Compound, Space group, System, Method, Result
Nb6Mo5Ru, Immm, "(001) surface, 20.3 Å film", HISS, average DOS within approximately ±0.2 eV of the Fermi level 0.552 states/eV per atom
Ag3Cu, P-6m2, "(11-20) surface, 8.4 Å film", hybrid DFT (HSE06), average DOS within approximately ±0.2 eV of the Fermi level 0.216 states/eV per atom
AuAsTe, No. 12, "(100) surface plane, 11.8 Å thick film", DFT-LDA, average DOS within approximately ±0.2 eV of the Fermi level 0.467 states/eV per atom
beta-Cr2N, No. 162, "(10-10) surface plane, 8.2 Å thick film", DFT (r2SCAN), average DOS within approximately ±0.2 eV of the Fermi level 0.756 states/eV per atom
Co4Pd, No. 166, "(10-11) surface plane, 4.4 Å thick film", DFT (r2SCAN), average DOS within approximately ±0.2 eV of the Fermi level 0.813 states/eV per atom; DOS spin polarization near EF -67.35 %; max. atomic spin moment ms 2.147 μB
VW2Si6, C222, "(001) surface, 6.4 Å film", r2SCAN+SOC, average DOS within approximately ±0.2 eV of the Fermi level 0.514 states/eV per atom
Mg4Pd3Au, No. 166, -, DFT-LDA, average DOS within approximately ±0.2 eV of the Fermi level 0.335 states/eV per atom
Pd5Au7, No. 12, "(100) surface plane, 12.8 Å thick film", DFT (PBEsol), average DOS within approximately ±0.2 eV of the Fermi level 0.603 states/eV per atom
Zr2Ti2BiSb, No. 107, "(100) surface plane, 4.0 Å thick film", DFT (PBEsol), average DOS within approximately ±0.2 eV of the Fermi level 1.434 states/eV per atom
RuCo3Ni3, No. 160, "(11-20) surface plane, 5.0 Å thick film", DFT (r2SCAN), average DOS within approximately ±0.2 eV of the Fermi level 0.957 states/eV per atom; DOS spin polarization near EF -46.54 %; max. atomic spin moment ms 2.085 μB
Heusler ScCu2Ga, -, "(110) surface plane, 6.5 Å thick film", DFT (PBEsol), average DOS within approximately ±0.2 eV of the Fermi level 0.553 states/eV per atom
LaPd7As2, No. 139, "(100) surface plane, 8.3 Å thick film", hybrid DFT (HSE06), average DOS within approximately ±0.2 eV of the Fermi level 0.309 states/eV per atom
Heusler MnRh2Al, -, "(110) surface plane, 6.3 Å thick film", hybrid DFT (HSE06), average DOS within approximately ±0.2 eV of the Fermi level 0.364 states/eV per atom; max. atomic spin moment ms 4.395 μB
VCoAs, -, "(110) surface slab, around 8 Å in thickness, indices relative to the ordered structure's axes, outermost Co exchanged for Ru", DFT (PBEsol), average DOS within approximately ±0.2 eV of the Fermi level 0.545 states/eV per atom; DOS spin polarization near EF 18.16 %; max. atomic spin moment ms 0.360 μB
Ir3Zn2Ga, No. 65, "(010) surface plane, 6.4 Å thick film", DFT (PBEsol), average DOS within approximately ±0.2 eV of the Fermi level 0.824 states/eV per atom
VW3CN3, No. 156, "(11-20) surface plane, 5.7 Å thick film", hybrid DFT (HSE06), average DOS within approximately ±0.2 eV of the Fermi level 0.313 states/eV per atom
MnCoGa, I4mm, "(110) surface, 10.4 Å film", hybrid DFT (HSE06), average DOS within approximately ±0.2 eV of the Fermi level 0.189 states/eV per atom; DOS spin polarization near EF 51.76 %; max. atomic spin moment ms 3.992 μB
PtPd8Sn2, -, "(001) surface slab, around 12 Å in thickness, indices relative to the ordered structure's axes, outermost Pd exchanged for Ni", DFT (PBEsol), average DOS within approximately ±0.2 eV of the Fermi level 1.009 states/eV per atom; DOS spin polarization near EF -41.21 %; max. atomic spin moment ms 0.750 μB
BaFe2H6, -, "(10-11) film, about 9 Å thick (on the ordered crystal's own axes)", DFT (PBEsol), average DOS within approximately ±0.2 eV of the Fermi level 0.236 states/eV per atom; DOS spin polarization near EF -33.87 %; max. atomic spin moment ms 2.366 μB
SrSb2, No. 11, -, hybrid DFT (HSE06), average DOS within approximately ±0.2 eV of the Fermi level 0.097 states/eV per atom
α-Cu3V2O8, P-1, "(001) surface, 18.2 Å film", DFT (PBEsol), average DOS within approximately ±0.2 eV of the Fermi level 0.361 states/eV per atom; DOS spin polarization near EF -71.11 %; max. atomic spin moment ms 0.499 μB
Ti3TaSn2, No. 164, "(10-10) surface plane, 8.1 Å thick film", DFT (r2SCAN), average DOS within approximately ±0.2 eV of the Fermi level 1.054 states/eV per atom
Zr2CoSi, No. 26, -, optB88-vdW, average DOS within approximately ±0.2 eV of the Fermi level 1.028 states/eV per atom
Nb2IrSi2, No. 127, "(100) surface plane, 6.1 Å thick film", hybrid DFT (HSE06), average DOS within approximately ±0.2 eV of the Fermi level 0.379 states/eV per atom